First-principles data

crystal & symmetry & system & measured & method & remark & surface energy per unit area [J m⁻²] \\
\hline
AlB3N3P & Cm & (010) surface, 7.0 Å film & - & GGA-PBE & doubtful: it includes the strain energy of another functional's geometry & 0.97 \\
orthorhombic Au2InSn (100) surface & No. 31 & d_slab = 6.1 Å & - & r2SCAN meta-GGA & doubtful: it includes the strain energy of another functional's geometry & 0.68 \\
zinc-blende niobium(III) nitride (110) surface & No. 216 & d_slab = 6.7 Å & - & MACE-MPA-0 (machine-learned potential) & - & 0.97 \\
TaNbC2 & C2/m & (100) surface, 6.3 Å film & - & GGA-PBEsol & - & 3.54 \\
tetragonal PtPd (110) surface & No. 141 & d_slab = 9.8 Å & - & PET-OMAD-S (machine-learned potential) & - & 2.04 \\
orthorhombic ZrCoH3 (zirconium cobalt trihydride) & No. 63 & (100)-oriented surface, d_slab = 5.3 Å & - & CHGNet 0.3.0 (machine-learned potential) & - & 0.75 \\
L12 ScIr3 (111) surface & - & d_slab = 11.2 Å & - & GGA-PBEsol & - & 2.34 \\
Sn2AsI & R-3m & (11-20) surface, 4.2 Å film & - & RPBE & doubtful: it includes the strain energy of another functional's geometry & 0.10 \\
HfO2 & P42/nmc & (100) surface, 7.2 Å film & - & PW91 & doubtful: it includes the strain energy of another functional's geometry & 1.11 \\
trigonal Nb2WCN2 (11-20) surface & No. 156 & d_slab = 5.9 Å & - & MACE-MPA-0 (machine-learned potential) & - & 2.24 \\
pyrite palladium diselenide (010) surface & - & d_slab = 9.4 Å & - & PET-OMat-S (machine-learned potential) & - & 0.20 \\
orthorhombic NaLaNi2O4 (010) surface & No. 38 & d_slab = 9.1 Å & - & MACE-MPA-0 (machine-learned potential) & - & 0.69 \\
tetragonal CeFeCoP2 (100) surface & No. 119 & d_slab = 5.6 Å & - & PET-OMat-S (machine-learned potential) & - & 1.68 \\
KH2N & P42/ncm & (100) surface, 12.4 Å film & - & GGA-PBEsol & - & 0.11 \\
CaAl2Ge2 & P-3m1 & (10-11) surface, 6.5 Å film & - & GGA-PBE & - & 0.88 \\
orthorhombic FeSb2 (iron diantimonide) & No. 58 & (010)-oriented surface, d_slab = 16.3 Å & - & GGA-PBE & - & 0.92 \\
AlSb (aluminium antimonide) & - & (110)-oriented surface, d_slab = 11.0 Å & - & GGA-PBE & - & 0.56 \\
tetragonal Mn2NiZn (110) surface & No. 123 & d_slab = 8.2 Å & - & GGA-PBEsol & - & 1.84 \\
β-InGaO3 (100) surface & - & d_slab = 19.0 Å & - & GGA-PBEsol & - & 0.51 \\
wurtzite cadmium(II) selenide (11-20) surface & - & d_slab = 10.8 Å & - & r2SCAN+D3(BJ) & doubtful: it includes the strain energy of another functional's geometry & 0.44 \\
monoclinic Ru3Co4 (100) surface & No. 12 & d_slab = 8.2 Å & - & PET-OMat-S (machine-learned potential) & - & 2.43 \\
orthorhombic TaMo (010) surface & No. 65 & d_slab = 11.7 Å & - & GGA-PBE & - & 2.53 \\
wurtzite GaAs & P63mc & (11-20) surface, 8.0 Å film & GaAs (F-43m): surface energy = 0.76 J/m² ((110) face, fracture surface energy) & PBE+D3 & doubtful: it includes the strain energy of another functional's geometry & 0.68 \\
alpha-quartz silicon(IV) oxide (0001) surface & - & d_slab = 14.7 Å & SiO2 (quartz, P3121): mean surface energy = 0.78 J/m² (powder) & PBE+D3 & doubtful: it includes the strain energy of another functional's geometry & 2.31 \\
monoclinic Ta3Ge4Si2 (001) surface & No. 5 & d_slab = 13.4 Å & - & r2SCAN meta-GGA & doubtful: it includes the strain energy of another functional's geometry & 2.14 \\
hexagonal lanthanum oxysulphide (11-20) surface & - & d_slab = 6.1 Å & - & optB86b-vdW & doubtful: it includes the strain energy of another functional's geometry & 1.15 \\
rhombohedral RbLaCl4 (11-20) surface & No. 166 & d_slab = 7.6 Å & - & GGA-PBE & - & 0.14 \\
wurtzite MgO & P63mc & (11-20) surface, 9.9 Å film & MgO (Fm-3m): mean surface energy = 1 J/m² (298 K, in vacuum) & revPBE+D3(BJ) & doubtful: it includes the strain energy of another functional's geometry & 1.96 \\
orthorhombic GeTe (germanium(II) telluride) & No. 62 & (001)-oriented surface, d_slab = 4.3 Å & - & GGA-PBE & - & 0.13 \\
cubic SrB6 (strontium boride) & No. 221 & (110)-oriented surface, d_slab = 11.9 Å & - & PET-MAD-S 1.6 (machine-learned potential) & - & 3.25 \\
orthorhombic FeCo2 (001) surface & No. 63 & d_slab = 8.1 Å & - & EAM (force field) & - & 1.79 \\
rutile-type iridium(IV) oxide (001) surface & - & d_slab = 6.3 Å & - & WC & doubtful: it includes the strain energy of another functional's geometry & 2.58 \\